{"formula": "2H-niobium disulfide", "xc": "r2SCAN+rVV10", "volume [Å³/atom]": 21.3}
{"formula": "rhombohedral Ti2FeCo3", "sg": "R-3m", "xc": "r²SCAN", "elastic constant (C11) [GPa]": 282, "elastic constant (C12) [GPa]": 110, "elastic constant (C13) [GPa]": 97.4, "elastic constant (C33) [GPa]": 300, "elastic constant (C44) [GPa]": 58.8, "elastic constant (C14) [GPa]": 27.1}